1. wurtzite InN (P63mc), V on In's site, charge +2, no free-carrier scattering, 1e20 defects/cm³, averaged over directions: r2SCAN + T-matrix and Boltzmann transport (remark: this method missed its lab check on dopants that give free carriers; the defect's scattering is probably a little low; the change in the bonds probably reaches beyond the atoms calculated) LTC at 300 K with a 20 nm boundary MFP 9.14 W/(m K), LTC at 300 K with a 100 nm boundary MFP 19.0 W/(m K), LTC at 300 K with a 1000 nm boundary MFP 36.0 W/(m K)
2. indium on the silicon site near the interface of a-SiO2 on a-InGaZnO4, 2.1 Å into the amorphous SiO2 from interface 1, at a site bonded to 4 O, Fermi level at the VBM of amorphous InGaZnO4, against tetragonal In and Si: HSE06 (remark: one site in one model; includes a wider rearrangement of the stack; a hybrid's energy for a metal is a doubtful reference; not checked against measurements) formation energy for a defect charge of -1 8.75 eV
3. bare Al(111), Hf atom (bonded to 3 N and 5 C) of intact adsorbed HfCp(NMe2)3, coverage 0.91 per nm²: PBEsol ΔSCF on r2SCAN+rVV10 geometries (remark: not checked against measurements; the hole is probably overscreened in this small cell; a charge-transfer final state, so the main line may lie higher; less sure for a transition metal in a compound) core-level Hf 4f7/2 binding-energy shift (relative to Hf bonded to 3 N and 5 C in gaseous HfCp(NMe2)3, after adding the adsorbate-free surface's work function) 0.13 eV
4. LaCl3(10-10) surface, reaction La* + 3 Cl* + CH3SH(g) → La vacancy + LaCl2(SCH3)(g) + HCl(g) at a top La atom (originally bonded to 8 Cl), lateral cell area of 1.96 nm²: r2SCAN+rVV10 (remark: this method missed its lab check on which materials etch) overall reaction energy per atom removed 5.79 eV
5. hydroxylated monoclinic HfO2(-111), with 2.3 terminal OH and 2.3 bridging OH per nm², Cl atom (bonded to Ge; accepting an H bond from O; one of 3 alike) of intact adsorbed GeCl4, coverage 0.76 per nm²: r2SCAN ΔSCF on r2SCAN+rVV10 geometries (remark: not checked against measurements; at best metastable, as a reacted form is lower) Cl 2p3/2 BE shift (reference: Cl attached to Ge in GeCl4 vapor) -2.97 eV, initial-state contribution to the chlorine 2p3/2 chemical shift from chlorine bonded to germanium in GeCl4 vapour -1.65 eV, final-state contribution to the Cl 2p3/2 core-level shift relative to Cl bonded to Ge in gas-phase GeCl4 -1.32 eV
6. phosphorus-doped 2H-WSe2 (P63/mmc) at a doping level of 6.7×10²⁰ atoms/cm³ (2.08% Se-site substitution), layered bulk crystal, periodic neutral dopants, pristine r2SCAN+rVV10 cell, no SOC: r2SCAN on r2SCAN+rVV10 geometries (remark: not checked against measurements; the sampled k-points may miss some valleys) ε_v − ε_F for the undoped host with a jellium background at matched hole concentration 0.293 eV
7. gas-phase dissociative ionization e⁻ + SeMe(tBu) → Se(tBu) + CH3⁺ + 2 e⁻: B2GP-PLYP-D3(BJ)//ωB97X-D3(BJ) (remark: not checked against measurements) minimum energy thermochemically required for the reaction at 0 K 12.36 eV
8. SiH3SiH2 adsorbed on Si-terminated Mo3Si(110) precovered with 14.8 F per nm², 1.35 nm² cell: optB88-vdW//rev-vdW-DF2 (remark: the same calculation in rev-vdW-DF2 missed its lab check on clean surfaces; the surface itself rearranges; the layer rearranges into a higher form than its reference, and a lower one may exist; the layer has a lower arrangement that the search missed; may include a further rebuilding of the surface) formation energy relative to SiH4(g) and H2(g) -0.22 eV
9. Si–O bond cleavage in Si(OH)F2-OSiH3 (a cluster model of SiO2) by HF in aqueous solution, 4 extra explicit H2O, [etchant] = 1 M, associative pathway: ωB97M-V/SMD//B3LYP-D4 (remark: this method missed its lab check) ΔE_el(separated reactants → reactant complex) -35.8 kJ mol⁻¹, electronic energy ΔE of transition state 1 (hydrogen transfer and Si–F bond formation) referenced to the free reactants -28.4 kJ mol⁻¹, electronic energy of INT (adduct) relative to infinitely separated reactants -68.4 kJ mol⁻¹, electronic energy of TS2 (Si-O bond cleavage and H transfer) relative to the separated reactants -25.9 kJ mol⁻¹, electronic energy of the exit-channel complex relative to the separated-reactant asymptote -55.0 kJ mol⁻¹
10. cubic trinickel silicide (Pm-3m, cubic), Ni-site Be (Be_{Ni}): optB86b-vdW on r2SCAN geometries (remark: not checked against measurements) dissolution energy of Be with elemental bulk Be and Ni as reference states -0.24 eV
11. gaseous PdCl2(tmeda), name: dichloro(tetramethylethylenediamine)palladium: binary-encounter-Bethe (BEB) theory on Hartree-Fock orbitals with an ωB97M-V threshold (remark: not checked against measurements; its ionization threshold is unsure) total electron ionization cross section at 70 eV 30.8 Å², total electron ionization cross section at 100 eV 30.2 Å², total electron ionization cross section at 200 eV 24.3 Å², total electron ionization cross section at 500 eV 14.4 Å², total electron ionization cross section at 1000 eV 8.79 Å²
12. dissociation of adsorbed C2H6 into adsorbed C2H5 and H on Rh(100): harmonic transition-state theory on RPBE//rev-vdW-DF2 (remark: the reactant is unbound in this method, so this means little) log10(k_1/s⁻¹), forward step, T = 200 °C 5.7, log10(k_1/s⁻¹), forward step, T = 300 °C 6.8, log10(k_1/s⁻¹), forward step, T = 400 °C 7.5